Calculated properties

At the r²SCAN level, Ag3 Mg2 Sn2 (space group Immm) shows a nearest neighbours (Mg–Ag) of 2.84 Å and a nearest neighbours (Ag–Sn) of 2.86 Å.

According to r²SCAN, Hf1 In6 Mg5 (space group Immm) has a nearest neighbours (Hf–In) of 3.10 Å, a nearest neighbours (Mg–In) of 3.11 Å and a nearest neighbours (Mg–Mg) of 3.14 Å.

According to r²SCAN, Ba4PtRe2O12 (space group C2/m) has a nearest neighbours (Re–O) of 1.82 Å, a nearest neighbours (Pt–O) of 2.02 Å and a nearest neighbours (Ba–O) of 2.62 Å.

According to r²SCAN+rVV10, Bi3 K3 Na2 Sn1 (space group Ibca) has a nearest neighbours (Sn–Bi) of 2.95 Å, a nearest neighbours (Na–Bi) of 3.12 Å and a nearest neighbours (K–Bi) of 3.59 Å.

At the r²SCAN level, Nb1 Pt1 Ta6 (space group Amm2) shows a nearest neighbours (Ta–Nb) of 2.80 Å, a nearest neighbours (Ta–Ta) of 2.80 Å and a nearest neighbours (Ta–Pt) of 2.81 Å.

According to r²SCAN+rVV10, C13H11Cl2CuN3OS (space group P-1) has a nearest neighbours (N–H) of 1.02 Å, a nearest neighbours (C–H) of 1.08 Å, a nearest neighbours (C–O) of 1.23 Å, a nearest neighbours (C–N) of 1.33 Å, a nearest neighbours (C–C) of 1.38 Å and a nearest neighbours (C–S) of 1.71 Å.

According to r²SCAN, Pt2InGe (space group Pmmn) has a nearest neighbours (Pt–Ge) of 2.54 Å and a nearest neighbours (Pt–In) of 2.79 Å.

At the r²SCAN level, LiSbTe3O12 (space group P2) shows a nearest neighbours (Te–O) of 1.89 Å, a nearest neighbours (Li–O) of 1.96 Å and a nearest neighbours (Sb–O) of 1.99 Å.